Calculated properties

- clean Mo(110) surface after addition of 1.2 S/nm², recoil ejection of Mo from the surface, kick along the outward normal to the Mo atom, which has 10 Mo-Mo and 1 Mo-S bonds to the surface and lies 1.66 Å below the highest atom, 0.84 nm² cell at 0 K, one trajectory after a recoil of 7.748 eV: r2SCAN molecular dynamics force on molybdenum directed back towards the surface at 14.56 fs 2.72 eV/Å, force on molybdenum directed back towards the surface at 27.2 fs 2.71 eV/Å, force on molybdenum directed back towards the surface at 44.22 fs 2.18 eV/Å, force on molybdenum directed back towards the surface at 63.65 fs 2.08 eV/Å, force on molybdenum directed back towards the surface at 82.48 fs 1.94 eV/Å, force on molybdenum directed back towards the surface at 112.13 fs 1.43 eV/Å
- Sc,H-codoped polar orthorhombic HfO$_{2}$ (Pca2₁) with Sc on 6.25% of cation sites and H on 3.12% of anion sites, stress-free, one quasi-random Hf30Sc2O62H2 cell: HSE06 (remark: not checked against measurements) Hill-averaged bulk modulus 215 GPa, isotropic aggregate shear modulus, (G$_{V}$ + G$_{R}$)/2 114 GPa
- amorphous In-Ga oxide (In:Ga = 1:5), O vacancy (charge +1; the missing O was bonded to 3 Ga; nearest metals Ga at 1.7 Å, Ga at 1.8 Å, Ga at 2.3 Å, Ga at 2.7 Å and Ga at 3.4 Å): HSE06 (remark: not checked against measurements; a learned potential made the glass; the structure isn't a minimum in HSE06) relative energy referenced to the average of the two adjacent charge states (if positive, not stable at any Fermi level) 1.89 eV
- unmodified RuAl (110) surface, ordered monolayer of the phosphonic acid C6H2F5O3P (R-PO(OH)2 → RPO3H* + ½ H2, R = pentafluorophenyl), 3.19 molecules per nm², 2 per cell: r2SCAN+rVV10 on rev-vdW-DF2 geometries (remark: this kind of calculation missed its lab check; r2SCAN+rVV10's magnetism here may be an artefact; such changes were mostly too negative) work function change upon coating -0.39 eV
- gas-phase oxidative addition MoHCp(CO)2 + CH3OH → MoH2(CH3O)Cp(CO)2: ωB97M-V//ωB97X-D3(BJ) (remark: this method missed its lab check on transition metals' reaction enthalpies; a species has a lower, rearranged form) enthalpy change of the reaction at 298 K -49.4 kJ mol⁻¹, Gibbs free energy of the products relative to the reactants at 100 °C and 1 bar 14.8 kJ mol⁻¹, Gibbs free energy of the products relative to the reactants at 200 °C and 1 bar 32.1 kJ mol⁻¹, Gibbs free energy of the products relative to the reactants at 300 °C and 1 bar 49.3 kJ mol⁻¹, Gibbs free energy of the products relative to the reactants at 400 °C and 1 bar 66.3 kJ mol⁻¹
- single Ru adatom on W(110) with Co in a quarter of its top layer: transition-state theory on RPBE with PBEsol's prefactor (remark: not checked against measurements; the added element's arrangement is assumed; the prefactor is assumed, and may be tenfold off) exchange rate per path with a surface atom at 25 °C 1.4e-13 s⁻¹, exchange rate per path with a surface atom at 100 °C 1.6e-08 s⁻¹, exchange rate per path with a surface atom at 250 °C 0.0098 s⁻¹, exchange rate per path with a surface atom at 400 °C 16 s⁻¹
- 4H-silicon carbide, phosphorus-titanium pair ($\mathrm{P_{Si}}$–$\mathrm{Ti_{Si}}$), 4H polytype, charge 0, spin 1/2, on the quasi-cubic site of Si and the quasi-cubic site of Si, about C1 symmetry, nucleus: Si with 4 C at 1.84 to 1.89 Å, 3.09 Å from the atom with the most spin: r2SCAN on HSE06 geometries (remark: the isotropic part lacks core polarization) A$_{iso}$(²⁹Si) -29.0 MHz, ²⁹Si anisotropic hyperfine parameter b (with A∥ = a + 2b) -2.00 MHz
- gaseous SiPh(OMe), name: methoxo(phenyl)silicon: binary-encounter-Bethe (BEB) theory on G0W0 levels//ωB97X-D3(BJ) (remark: not checked against measurements) Maxwellian electron-impact ionization rate coefficient at T$_{e}$ = 2 eV 9.3e-16 m³/s, Maxwellian electron-impact ionization rate coefficient at T$_{e}$ = 3 eV 6.3e-15 m³/s, Maxwellian electron-impact ionization rate coefficient at T$_{e}$ = 5 eV 3.5e-14 m³/s, Maxwellian electron-impact ionization rate coefficient at T$_{e}$ = 10 eV 1.7e-13 m³/s
- HfO$_{2}$(001) (monoclinic, clean surface), surface Hf atom (bonded to 4 O, and to O of the adsorbate; 0.8 Å below the adsorbate-free surface's top heavy atom) beside intact adsorbed HCOOH, coverage 0.95 per nm²: PBEsol ΔSCF on r2SCAN+rVV10 geometries (remark: its lab check passed, but had no case like this; the surface is metastable, as it has a lower form; at best metastable, as a reacted form is lower; a bond of the surface opens; less sure for a transition metal in a compound) Hf 4f7/2 binding energy shift relative to the substrate peak -0.11 eV
- wet-etch step in which aqueous HF cleaves the Si-H bond of SiGe (modeled as the cluster SiH(GeH$_{3}$)(OH)-H), 3 further explicit waters, etchant at 1 mol/L, associative path: LC-ωPBE-D3(BJ)/SMD//B3LYP-D4 (remark: this method missed its lab check; in ωB97M-V/SMD it lies below a neighboring minimum, so is no barrier from that side) relative Gibbs free energy of TS1 (Si-F bond forming and 2 H transfers, 25 °C, separated reactants set to zero) 53.7 kJ mol⁻¹
- hydroxylated α-Al$_{2}$O$_{3}$(0001) surface bearing 15.3 bridging OH per nm², reaction O-H* + Ge2H6 → O-GeH3* + GeH4 (first ligand exchange; GeH3 = germyl), 1.37 nm² cell: transition-state theory on r2SCAN+rVV10 (remark: this method missed its lab check on barriers) decadic logarithm of the unimolecular rate constant (s⁻¹) for reaction of the adsorbed complex at 300 °C -2.9, decadic logarithm of the unimolecular rate constant (s⁻¹) for reaction of the adsorbed complex at 400 °C -0.7
- (100) surface of β-ZrF$_{4}$, reaction Zr* + N2H4(g) → Zr(N2H4)* at a top Zr atom (originally bonded to 6 F), 1.54 nm² cell: ωB97M-V//r2SCAN+rVV10 (remark: not checked against measurements; a state may be metastable) ΔE$_{uptake}$ of the ligand -1.94 eV
- the reaction Rh(CO)* → Rh* + CO* on Rh(100): harmonic transition-state theory on optB88-vdW//rev-vdW-DF2 (remark: the same calculation in rev-vdW-DF2 missed its lab check on barriers) base-10 logarithm of the forward reaction rate constant in s⁻¹ at 200 °C 11.1, base-10 logarithm of the forward reaction rate constant in s⁻¹ at 300 °C 11.5, base-10 logarithm of the forward reaction rate constant in s⁻¹ at 400 °C 11.7, log10 of the backward rate constant in site⁻¹ s⁻¹ at 300 °C and unit coverages 9.8
- an N vacancy with added H near the interface of Si3N4 on the polar faces of GaN, 6.0 Å into the GaN from interface 2, the N face, (000-1), of GaN against Si3N4: r2SCAN (remark: one site in one model; not checked against measurements) binding energy of H (positive for bound) referenced to the H interstitial 4.9 Å deep in GaN, E$_{F}$ at the conduction-band minimum of GaN 1.52 eV
- the aqueous cleavage of the In-As bond of In(OH)2(H2O)-AsH2 (a cluster model of InAs) by HF, 3 further explicit waters, etchant at 1 mol/L, a path on which the metal first binds the new group: LC-ωPBE-D3(BJ)/SMD//B3LYP-D4 (remark: this method missed its lab check; includes the metal's uptake of water; the metal may hold too few waters) Gibbs free energy change from the separated reactants to the product complex at 25 °C 11.4 kJ mol⁻¹
- single interstitial Ir atom in a-ZrO$_{2}$, charge +2, Fermi level at mid-gap, mean over cells' lowest sites: DD-PBE0 on r2SCAN geometries (remark: not checked against measurements; a learned potential made the glass) insertion energy relative to an isolated Ir atom -4.37 eV
- TS2 structure on the Ga–N cleavage pathway of GaCl$_{2}$(H$_{2}$O)-NHGa(OH)$_{2}$(H$_{2}$O) (a molecular model of GaN) reacting with HCl in water, 3 further explicit waters, etchant at 1 mol/L, its parts already together, a path on which the metal first binds the new group; at this point: Ga-N breaks: ωB97M-V/SMD//B3LYP-D4 Ga-N WBO (bond to leaving group) 0.07, q$_{IAO}$(central Ga) 0.90 e, leaving-nitrogen IAO charge -1.00 e
- B in place of Si at the coincidence heterointerface of tetragonal MoSi$_{2}$(110) and TiN(001), one solute atom per 1.06 nm², matched at 6:12 surface cells, rotated by 1.7°, TiN strained by 2.7% and -3.8%: r2SCAN (remark: not checked against measurements; an idealized interface, with no sites tried inside the TiN) free surface segregation energy, bulk MoSi$_{2}$ substitutional site → MoSi$_{2}$ fracture surface (negative when surface-bound) -0.38 eV
- Ruddlesden-Popper phase Sr$_{5}$Ti$_{4}$O$_{13}$, (001) film clamped to the lattice of LaNiO3, space group Ccce: LDA (remark: not checked against measurements) strain energy relative to the unstrained cell 294.0 meV per formula unit, average in-plane stress (tensile positive) -7.6 GPa, biaxial strain ε (ε > 0 for tension) -2.32 %
- gaseous In(NH2NH): ωB97X-D3(BJ) total dipole moment 1.26 D
- the gas-phase ion-pair formation e⁻ + Hf(NMe2)2(OH)2 → Hf(NMe2)(OH)2⁻ + NMe2⁺ (rearranged) + e⁻: B2GP-PLYP-D3(BJ)//ωB97X-D3(BJ) (remark: not checked against measurements) thermochemical threshold E$_{th}$(0 K) 9.39 eV
- amorphous Ga-Zn oxide (Ga:Zn = 2:1), O atom (bonded to 3 Ga; 3.59 Å from the defect) at interstitial H (charge +1; as a hydroxyl; nearest metals Ga at 2.3 Å, Zn at 2.6 Å, Zn at 2.6 Å, Ga at 3.0 Å and Zn at 3.3 Å): HSE06 on r2SCAN geometries (remark: such values missed their lab check; a learned potential made the glass) C_Q(¹⁷O) 5.32 MHz
- wurtzite AlN with Ca on 8.33% of the cation sites and Zr on 8.33% of the cation sites, (0001) film at +1% biaxial strain, one quasi-random Al40Ca4Zr4N48 cell, lowest unconstrained path found for polarization reversal in 48 formula units: r2SCAN (remark: not checked against measurements) polarization switching barrier 64.8 meV per formula unit
- amorphous multicomponent oxide with In, Ga and Zn cations in a mole ratio of 2:3:1, In atom (bonded to 5 O; to 4 O without the defect; 3.83 Å from the defect) at an O vacancy holding one H (charge +1; as H on metal; the missing O was bonded to 2 Ga and 1 Zn; nearest metals Ga at 1.7 Å, Zn at 2.2 Å, Ga at 2.2 Å, Zn at 2.8 Å and Ga at 3.2 Å): r2SCAN (remark: not checked against measurements; a learned potential made the glass; includes a lasting rearrangement of the glass; without the cell's charged background, about 0.2 eV higher per unit of positive charge; with the core hole its sign may differ) initial-state In 1s core-level shift (CLS) from the mean In binding energy in the defect-free film 0.10 eV, initial-state In 1s core-level binding energy shift relative to the same atom in the defect-free structure -0.26 eV